With Boltzmann equation in the hybrid HSE06, we obtain for Cu2SiO4 (space group I4_1/amd, No. 141) (temperature: 300) a mean fractional phonon linewidth ⟨Γ/ω⟩ at room temperature from HSE06 of 1.0 % and an off-diagonal share of the lattice thermal conductivity at room temperature in an HSE06 BTE calculation of 3.12 %.

Calculations on ZnGa2SnP4 (space group I-42m) with HSE yield a computed smallest valence-to-conduction band separation at the same k-point of 2.13 eV and a computed Eg^SOC of 2.01 eV.

Calculations on Pt5P5HS5Cl2 (space group Pc) with r2SCAN with the gap of HSE06, with independent particles yield a film k at 248 nm of 1.72 and a 248 nm refractive index (RI) of the film of 2.64.

With HSE, we obtain for SnCd2SiAs4 (space group I-4, No. 82) a computed smallest valence-to-conduction band separation at the same k-point of 0.92 eV.

With r²SCAN, we obtain for ScMgNiGa2Al10 (space group P4mm) an elastic shear modulus of 58 GPa and a Young's modulus of 143 GPa.

Calculations on TlGeTe2 (space group P2_1/c, No. 14) with r²SCAN yield a ΔEf of -0.20 eV/atom.

With HSE, we obtain for Cs2NaNi3RhTe6 (space group R-3m) a computed energy gap of 1.07 eV.

With r²SCAN, we obtain for Ga2ZnSiAs4 (space group I-4, No. 82) a ΔEf of -0.36 eV/atom.

With HSE, we obtain for Al3BS6 (space group Pmn2_1, No. 31) a computed energy gap of 3.05 eV.

Calculations on ClF8P (space group P-1, No. 2) with the Bethe-Salpeter equation for an X-ray absorption spectrum (on r2SCAN's bands) yield a σ_abs at the first Cl K-edge XAS peak (BSE) of 1.11 Mb.

With r²SCAN, we obtain for Ti2PbGeO6 (space group R3, No. 146) a ΔEf of -2.51 eV/atom.

Calculations on YNa3Si6O15 (space group C2/m, No. 12) with r²SCAN yield an elastic shear modulus of 38 GPa and a Young's modulus of 98 GPa.